[r²SCAN] Ca2Ir2GeSi in P4mm, neutral Ir vacancy, 24-atom cell, from the pure elements: formation enthalpy = 1.91 eV
[r²SCAN] Ir2BaO6 in P-31m, trigonal, neutral missing oxygen atom (V_O), 27-atom cell, chemical potentials of the pure elements (remark: doubtful): formation enthalpy = 2.86 eV
[r²SCAN+SOC] PdZr2Si2 in Immm, orthorhombic, neutral missing palladium atom (V_Pd), 35-atom cell, chemical potentials of the pure elements (remark: doubtful: it includes the strain energy of another functional's geometry): formation enthalpy = 2.65 eV
[r²SCAN+D3(BJ)] V4C2Si in Cmcm, neutral Si vacancy, 42-atom cell, from the pure elements (remark: doubtful: it includes the strain energy of another functional's geometry): formation enthalpy = 2.35 eV
[r²SCAN] MgS in Pmmn, neutral S interstitial, 72-atom cell, S-rich: formation enthalpy = 0.57 eV
[HSE] Ru5Nb3B2 in P4/mbm, tetragonal, neutral missing niobium atom (V_Nb) (8-fold site), 40-atom cell, chemical potentials of the pure elements (remark: doubtful: it includes the strain energy of another functional's geometry): formation enthalpy = 4.15 eV
[r²SCAN] GaCo2Y2 in P4/mbm, tetragonal, neutral gallium antisite on the cobalt site (Ga_Co), 30-atom cell, chemical potentials of the pure elements: formation enthalpy = -0.85 eV
[r²SCAN] Zn2CdS2Se in R3m, rhombohedral, neutral missing zinc atom (V_Zn) (next to 3 S and 1 Se), 24-atom cell, chemical potentials of the pure elements: formation enthalpy = 3.87 eV
[r²SCAN] NaHF2 (sodium hydrogen difluoride) in Pnnm, orthorhombic, neutral missing fluorine atom (V_F), 32-atom cell, chemical potentials of the pure elements: formation enthalpy = 6.54 eV
[HSE] YFe2GeP in I4mm, neutral Ge-on-P antisite, 25-atom cell, from the pure elements (remark: doubtful: it includes the strain energy of another functional's geometry): formation enthalpy = 1.81 eV
[r²SCAN] BeHg3Zn2Te6 in Cm, neutral Zn vacancy (site 1 of 2), 36-atom cell, from the pure elements: formation enthalpy = 2.07 eV
[PET-OMAD-S (machine-learned potential)] TaW3SSe7 in Pm, neutral Se vacancy (site 1 of 7), 24-atom cell, from the pure elements (remark: doubtful: it includes the strain energy of another functional's geometry): formation enthalpy = 3.41 eV
[PET-MAD-S 1.6 (machine-learned potential)] Fr2GeP2 in Ibam, orthorhombic, neutral native germanium interstitial (Ge_i), 30-atom cell, chemical potentials of the pure elements: formation enthalpy = 1.53 eV
[r²SCAN] ZnYPS, neutral phosphorus antisite on the sulfur site (P_S) in a sheet, 32-atom cell, chemical potentials of the pure elements: formation enthalpy = 3.40 eV
[SOGGA] Y8SiAs4S3 in R-3m, rhombohedral, neutral missing arsenic atom (V_As) (site 1 of 2), 32-atom cell, chemical potentials of the pure elements (remark: doubtful: it includes the strain energy of another functional's geometry): formation enthalpy = 3.58 eV
[GGA-PBEsol] ZnBeTe2 in P3m1, trigonal, neutral zinc antisite on the tellurium site (Zn_Te) (next to 1 Be and 3 Zn), 36-atom cell, chemical potentials of the pure elements: formation enthalpy = 3.22 eV
[r²SCAN] PdO2F2 in P-1, neutral F vacancy (site 2 of 2), 30-atom cell, from the pure elements (remark: doubtful: it includes the strain energy of another functional's geometry): formation enthalpy = 3.01 eV
[HSE] AlInAsSb in Cm, monoclinic, neutral missing antimony atom (V_Sb) (site 1 of 4), 32-atom cell, chemical potentials of the pure elements (remark: doubtful: it includes the strain energy of another functional's geometry): formation enthalpy = 3.23 eV
[LDA] VTa3Hf2C6 in P3m1, trigonal, neutral missing carbon atom (Va_C) (site 2 of 6), 48-atom cell, chemical potentials of the pure elements (remark: doubtful: it includes the strain energy of another functional's geometry): formation enthalpy = 1.23 eV
[GGA-PBEsol] ZnCdMg2O4 in P4/mmm, tetragonal, neutral missing oxygen atom (V_O) (next to 4 Cd and 2 Zn), 32-atom cell, chemical potentials of the pure elements: formation enthalpy = 2.78 eV
[MACE-MPA-0 (machine-learned potential)] Al5Ti2Zr in C2/m, monoclinic, neutral aluminum antisite on the titanium site (Al_Ti), 32-atom cell, chemical potentials of the pure elements: formation enthalpy = 0.30 eV
[r²SCAN+SOC] PdIr2Si2 in P4/mbm, tetragonal, neutral missing silicon atom (V_Si), 40-atom cell, chemical potentials of the pure elements (remark: doubtful: it includes the strain energy of another functional's geometry): formation enthalpy = 2.13 eV
[PET-OMat-S (machine-learned potential)] Ga2Co3Fe3 in Pmmm, orthorhombic, neutral cobalt antisite on the gallium site (Co_Ga), 32-atom cell, chemical potentials of the pure elements: formation enthalpy = 0.66 eV
[r²SCAN] Zn2Hg2MgTe5 in Cm, monoclinic, neutral mercury antisite on the zinc site (Hg_Zn) (site 1 of 2), 30-atom cell, chemical potentials of the pure elements: formation enthalpy = 0.63 eV